First-principles data

[LDA on r2SCAN+rVV10 geometries] wurtzite-phase Ga₀.₆₇Sc₀.₃₃N(0001) layer between two molybdenum (110) contacts held at the same potential, film of 8 cation monolayers, minority cations ordered in zigzag chains, bcc Mo strained in-plane to the film, single-domain (remark: not checked against measurements; the electrode is strained by up to 5.2%; an interface reacted): out-of-plane electric field Ez inside the film (negative if antiparallel to P) = 0.5 MV/cm
[r2SCAN+rVV10] wurtzite-phase Al₀.₆₇Sc₀.₃₃N(0001) layer between two molybdenum (110) contacts held at the same potential, 8 cation planes thick, ordered alloy with zigzag chains of the rarer cation, bcc Mo strained to fit the film, single domain, with Ti in place of the metal of the electrode's first plane at its top interface, polarized away from the top interface (remark: not checked against measurements): out-of-plane electric field Ez inside the film (negative if antiparallel to P) = 5.6 MV/cm
[RPBE on r2SCAN+rVV10 geometries] a shorted capacitor of polar (Pca21) Hf0.5Zr0.5O2 (001) between W(110) electrodes, 8 cation planes thick, ordered alloy, bcc W strained to fit the film, abrupt single-domain model, polarization counted from cubic fluorite, with 1/2 F added for each outermost cation at its top interface, polarized toward the top interface (remark: not checked against measurements): out-of-plane electric field Ez inside the film (negative if antiparallel to P) = 3.0 MV/cm
[r2SCAN+rVV10] a shorted capacitor of tetragonal (P42/nmc) ZrO2 (100) between O-ended IrO2(100) electrodes, 8 cation planes thick, clamped to the polar phase's lattice, pseudocubic indices, fourfold axis in the plane along the polar phase's long axis, rutile IrO2 strained to fit the film, single domain (remark: not checked against measurements): OOP electric field magnitude in the film = 0.0 MV/cm
[r2SCAN+rVV10] short-circuited TiN(111)/wz-Al₀.₆₇Sc₀.₃₃N(0001)/TiN(111) heterostructure with each electrode terminated by its Ti plane, 8 cation planes thick, ordered alloy with zigzag chains of the rarer cation, rock-salt TiN strained to fit the film, abrupt single-domain model, with 1/3 H added for each outermost cation at its top interface, polarized away from the top interface (remark: not checked against measurements; the electrode is strained by up to 5.6%): out-of-plane electric field Ez inside the film (negative if antiparallel to P) = 5.9 MV/cm
[PBEsol on r2SCAN+rVV10 geometries] a shorted capacitor of polar (Pca21) Hf0.5Zr0.5O2 (001) between Mo(110) electrodes, 8 cation planes thick, ordered alloy, bcc Mo strained to fit the film, abrupt single-domain model, polarization counted from cubic fluorite, with 1/2 O added and 1/2 H added for each outermost cation at its top interface, polarized away from the top interface (remark: not checked against measurements): out-of-plane electric field Ez inside the film (negative if antiparallel to P) = -1.2 MV/cm
[RPBE on r2SCAN+rVV10 geometries] MFM capacitor at V = 0 (film: Pca21 ZrO₂ (001), both electrodes: W (110)), 8 cation planes thick, bcc W strained to fit the film, abrupt single-domain model, polarization counted from cubic fluorite, with 1/2 H added for each outermost cation at its top interface, polarized toward the top interface (remark: not checked against measurements): out-of-plane electric field Ez inside the film (negative if antiparallel to P) = 0.9 MV/cm
[TASK on r2SCAN+rVV10 geometries] a shorted capacitor of polar (Pca21) Hf0.5Zr0.5O2 (001) between O-ended RuO2(100) electrodes, 8 cation planes thick, ordered alloy, rutile RuO2 strained to fit the film, abrupt single-domain model, polarization counted from cubic fluorite, with 1 O removed for each outermost cation at its top interface, polarized toward the top interface (remark: not checked against measurements; an electrode reconstructed): out-of-plane electric field Ez inside the film (negative if antiparallel to P) = -7.5 MV/cm
[RPBE on r2SCAN+rVV10 geometries] MFM capacitor at V = 0 (film: Pca21 HfO₂ (001), both electrodes: Mo (110)), 8 cation planes thick, bcc Mo strained to fit the film, abrupt single-domain model, polarization counted from cubic fluorite, with 1/2 O added and 1/2 H added for each outermost cation at its top interface, polarized away from the top interface (remark: not checked against measurements): out-of-plane electric field Ez inside the film (negative if antiparallel to P) = 2.3 MV/cm
[PBEsol on r2SCAN+rVV10 geometries] ferroelectric Pca2_1 Hf₀.₅Zr₀.₅O₂(001) film sandwiched between Ti-terminated TiN(111) electrodes under short-circuit conditions, 8 cation planes (ordered alloy), rock-salt TiN under strain to fit the film, abrupt single-domain interfaces, polarization taken relative to cubic fluorite, Ru for the metal of the electrode's first plane at the top interface, polarized away from the top interface (remark: not checked against measurements; the film became distorted at an interface): out-of-plane electric field Ez inside the film (negative if antiparallel to P) = -4.9 MV/cm